Relaxed structures from a DFT study of these cases:
- tetrakis(dimethylamido)hafnium adsorbed on a full inhibitor layer of phenol (bound by phenol → C6H5O* + ½ H2; 2.7 per nm²) on bare W(110)
- the reaction Hf(NMe2)4 → C8H23HfN4* + H* (by C-H scission; Hf(NMe2)4 = tetrakis(dimethylamido)hafnium) at a full inhibitor layer of phenol (bound by phenol → C6H5O* + ½ H2; 2.7 per nm²) on bare W(110)
- the reaction Hf(NMe2)4 → Hf(NMe2)3* + NMe2* (Hf(NMe2)4 = tetrakis(dimethylamido)hafnium) at a full inhibitor layer of phenol (bound by phenol → C6H5O* + ½ H2; 2.7 per nm²) on bare W(110)
- the reaction [C6H5O]* + Hf(NMe2)4 → NMe2* + [C6H5O]Hf(NMe2)3* (Hf(NMe2)4 = tetrakis(dimethylamido)hafnium) at a full inhibitor layer of phenol (bound by phenol → C6H5O* + ½ H2; 2.7 per nm²) on bare W(110)
- tetrakis(dimethylamido)hafnium adsorbed on a full inhibitor layer of phenol (bound by phenol → C6H5O* + ½ H2; 2.7 per nm²), less one molecule per cell, on bare W(110)
- the reaction Hf(NMe2)4 → C8H23HfN4* + H* (by C-H scission; Hf(NMe2)4 = tetrakis(dimethylamido)hafnium) at a full inhibitor layer of phenol (bound by phenol → C6H5O* + ½ H2; 2.7 per nm²), less one molecule per cell, on bare W(110)

They can include metastable forms and reference structures, such as a clean host or a free molecule. Learned potentials proposed many of the starting structures, and made any amorphous part.

A slab (C26H39HfN4O3W84), relaxed in r2SCAN+rVV10 with the first 42 atoms held:
157
Lattice="12.9382 0 0 -5.9863 11.47 0 0 0 27.5" pbc="T T F"
W 3.862 0.273 6
W 11.586 0.819 6
W 6.373 1.365 6
W 1.159 1.912 6
W 8.883 2.458 6
W 3.669 3.004 6
W -1.545 3.55 6
W 6.179 4.096 6
W 0.965 4.643 6
W 8.69 5.189 6
W 3.476 5.735 6
W -1.738 6.281 6
W 5.986 6.827 6
W 0.772 7.374 6
W 8.497 7.92 6
W 3.283 8.466 6
W -1.931 9.012 6
W 5.793 9.558 6
W 0.579 10.104 6
W -4.635 10.651 6
W 3.09 11.197 6
W 0 0 8.235
W 7.724 0.546 8.235
W 2.51 1.092 8.235
W 10.235 1.639 8.235
W 5.021 2.185 8.235
W -0.193 2.731 8.235
W 7.531 3.277 8.235
W 2.317 3.823 8.235
W 10.042 4.37 8.235
W 4.828 4.916 8.235
W -0.386 5.462 8.235
W 7.338 6.008 8.235
W 2.124 6.554 8.235
W -3.09 7.101 8.235
W 4.635 7.647 8.235
W -0.579 8.193 8.235
W 7.145 8.739 8.235
W 1.931 9.285 8.235
W -3.283 9.832 8.235
W 4.441 10.378 8.235
W -0.772 10.924 8.235
W -1.538 3.546 10.446
W 0.764 7.395 10.446
W 3.272 8.468 10.448
W 0.58 10.111 10.437
W 3.853 0.266 10.479
W 11.588 0.82 10.475
W 6.387 1.366 10.477
W 1.151 1.908 10.465
W 8.905 2.463 10.475
W 3.665 3.021 10.466
W 6.181 4.092 10.484
W 0.968 4.656 10.478
W 8.685 5.174 10.48
W 3.497 5.751 10.469
W -1.739 6.261 10.453
W 5.979 6.809 10.46
W 8.491 7.934 10.482
W -1.931 9.01 10.488
W 5.796 9.56 10.486
W -4.631 10.666 10.475
W 3.086 11.187 10.478
W 7.741 0.555 12.615
W 10.207 1.626 12.63
W 2.329 3.826 12.593
W -0.396 5.455 12.608
W -0.556 8.168 12.573
W 7.179 8.773 12.612
W 12.888 0.009 12.698
W 2.55 1.072 12.687
W 5.018 2.231 12.717
W -0.207 2.671 12.661
W 10.034 4.368 12.7
W 7.339 6.017 12.653
W 2.072 6.563 12.701
W -3.048 7.104 12.732
W 4.624 7.686 12.659
W 1.948 9.263 12.701
W 4.471 10.402 12.665
W -0.735 10.931 12.674
W 7.524 3.263 12.773
W 4.763 4.966 12.792
W -3.264 9.81 12.793
H 0.61 4.071 13.669
C 3.848 8.993 14.602
H 0.005 0.387 14.685
C 5.714 0.798 14.694
C -0.176 1.525 14.656
C 3.786 6.51 14.686
C 8.24 6.981 14.744
C -2.381 11.005 14.749
C 3.549 2.009 14.821
O 7.525 3.369 14.804
C 8.203 4.516 14.757
O 4.414 5.301 14.77
C 7.474 5.763 14.845
C 4.562 7.725 14.827
C 1.677 7.855 14.832
O -3.075 9.864 14.821
C 2.841 0.759 14.874
C 4.995 2.064 14.871
C 9.639 4.449 14.893
C -2.58 5.689 14.863
C 2.329 6.548 14.857
C -3.247 6.968 14.896
C 2.404 9.096 14.857
H 4.408 9.896 14.921
C -0.94 10.983 14.855
H 6.763 0.846 14.996
H 0.793 1.936 14.957
H 7.758 7.91 15.054
H 3.037 2.901 15.183
H -1.547 5.696 15.2
H 0.651 7.867 15.199
H 6.496 5.739 15.313
H 5.482 2.878 15.392
H 10.042 3.561 15.359
H -0.791 3.897 15.41
H 1.88 5.745 15.433
H 5.496 7.696 15.373
H -2.773 7.811 15.383
H -0.465 10.176 15.404
H 1.944 0.667 15.473
H 2.046 9.913 15.469
N 11.824 1.834 15.717
H 6.505 9.869 15.795
C -0.759 3.164 16.224
H 8.537 1.431 16.53
H -4.821 9.649 16.466
H 0.274 3.188 16.612
C 7.05 9.654 16.727
H 1.558 11.443 16.676
H -1.434 3.486 17.018
H 6.77 8.637 17.047
C 8.309 0.58 17.182
Hf 11.359 0.595 17.37
N 3.507 11.272 17.479
H 2.522 9.402 17.623
N 6.745 10.63 17.752
H 7.831 0.969 18.095
C 3.188 10.057 18.203
H 4.098 9.495 18.427
H 0.514 2.054 18.679
H -4.374 10.389 18.802
C 7.478 10.356 18.97
N 11.408 1.701 19.055
H 2.681 10.277 19.155
C -0.275 2.347 19.382
H -0.351 3.444 19.353
H 7.241 9.353 19.357
H -5.714 11.082 19.743
H 9.454 1.474 19.766
C 10.377 1.994 20.024
H 10.16 3.072 20.073
H 0.07 2.064 20.387
H 10.675 1.677 21.034

A slab (C26H39HfN4O3W84), relaxed in r2SCAN+rVV10 with the first 42 atoms held:
157
Lattice="12.9382 0 0 -5.9863 11.47 0 0 0 27.5" pbc="T T F"
W 3.862 0.273 6
W 11.586 0.819 6
W 6.373 1.365 6
W 1.159 1.912 6
W 8.883 2.458 6
W 3.669 3.004 6
W -1.545 3.55 6
W 6.179 4.096 6
W 0.965 4.643 6
W 8.69 5.189 6
W 3.476 5.735 6
W -1.738 6.281 6
W 5.986 6.827 6
W 0.772 7.374 6
W 8.497 7.92 6
W 3.283 8.466 6
W -1.931 9.012 6
W 5.793 9.558 6
W 0.579 10.104 6
W -4.635 10.651 6
W 3.09 11.197 6
W 0 0 8.235
W 7.724 0.546 8.235
W 2.51 1.092 8.235
W 10.235 1.639 8.235
W 5.021 2.185 8.235
W -0.193 2.731 8.235
W 7.531 3.277 8.235
W 2.317 3.823 8.235
W 10.042 4.37 8.235
W 4.828 4.916 8.235
W -0.386 5.462 8.235
W 7.338 6.008 8.235
W 2.124 6.554 8.235
W -3.09 7.101 8.235
W 4.635 7.647 8.235
W -0.579 8.193 8.235
W 7.145 8.739 8.235
W 1.931 9.285 8.235
W -3.283 9.832 8.235
W 4.441 10.378 8.235
W -0.772 10.924 8.235
W -1.548 3.532 10.445
W 0.764 7.4 10.443
W 3.269 8.465 10.448
W 0.578 10.113 10.441
W 3.855 0.268 10.488
W 11.591 0.818 10.468
W 6.384 1.366 10.485
W 1.154 1.909 10.461
W 8.894 2.464 10.466
W 3.665 3.021 10.483
W 6.18 4.091 10.487
W 0.971 4.653 10.476
W 8.682 5.172 10.481
W 3.498 5.751 10.465
W -1.739 6.256 10.452
W 5.979 6.801 10.458
W 8.49 7.929 10.48
W -1.933 9.013 10.488
W 5.797 9.551 10.472
W -4.623 10.667 10.475
W 3.083 11.193 10.481
W 7.756 0.551 12.621
W 10.255 1.588 12.643
W 2.286 3.838 12.582
W -0.417 5.461 12.582
W -0.564 8.184 12.571
W 7.168 8.757 12.608
W 4.455 10.349 12.641
W 6.92 11.427 12.634
W 2.545 1.087 12.739
W 5.034 2.227 12.736
W -0.243 2.709 12.667
W 10.041 4.373 12.695
W 7.342 6.001 12.668
W 2.054 6.54 12.7
W -3.067 7.114 12.731
W 4.626 7.669 12.664
W 1.939 9.258 12.708
W -0.751 10.921 12.685
W 7.543 3.254 12.776
W 4.765 4.954 12.797
W -3.274 9.825 12.798
H 1.423 2.502 13.622
H 10.861 1.254 14.539
C 11.996 1.557 14.506
H 12.416 0.464 14.553
C 3.842 8.98 14.612
C 5.722 0.714 14.744
C 3.792 6.492 14.694
O 7.621 3.323 14.812
C 8.299 4.472 14.762
O 4.424 5.286 14.777
C -2.506 5.697 14.812
C 8.285 6.945 14.773
C 4.562 7.712 14.835
C 1.675 7.825 14.833
O -3.161 9.892 14.836
C -2.457 11.024 14.788
C 2.82 0.813 14.935
C 3.619 2.009 14.92
C 5.05 2 14.919
C 9.74 4.435 14.891
C 7.543 5.711 14.853
C 2.335 6.524 14.859
C -3.201 6.967 14.892
C 2.392 9.073 14.861
H 4.403 9.876 14.941
C -1.009 10.945 14.875
H -0.261 4.05 15.017
H 6.767 0.703 15.063
H -1.47 5.72 15.141
H 7.785 7.857 15.103
H 3.157 2.94 15.237
H 0.651 7.83 15.204
H 6.578 5.665 15.349
H 5.588 2.817 15.382
H 10.203 3.588 15.387
H 1.887 5.717 15.43
H 5.498 7.688 15.381
H -2.74 7.808 15.395
H -0.581 10.095 15.395
H 1.87 0.791 15.465
H 2.015 9.871 15.49
N -0.671 2.131 15.801
H 1.104 3.332 15.862
C 0.006 3.414 15.876
H -5.054 9.744 16.043
H 8.658 0.394 16.054
H 6.151 10.035 16.245
H 9.306 1.93 16.609
H -0.282 3.938 16.793
C 7.091 9.872 16.789
C 9.026 0.927 16.944
H 6.978 8.929 17.349
H 3.411 9.738 17.322
N 10.147 0.242 17.555
H 8.183 1.036 17.642
Hf 12.013 1.026 17.554
H -3.47 10.694 17.716
N -5.562 10.987 17.678
C 3.801 10.415 18.095
H 1.327 2.433 18.394
C -4.326 10.788 18.4
H 4.671 9.934 18.549
H 3.027 10.509 18.871
H -4.362 9.869 19.004
H 1.853 0.153 19.076
N -0.664 2.315 19.083
H 0.713 3.93 19.101
C 0.685 2.834 19.192
H 10.392 2.421 19.984
H -1.621 3.933 20.045
H 1.154 2.565 20.149
C 11.393 2.837 20.102
H -1.189 2.588 21.112
